{"compound": "Pt1 S1 Se1", "space_group": "#156", "system": "under 6 GPa pressure", "method": "HSE06+D3(BJ)", "volume [Å³ per atom]": 17}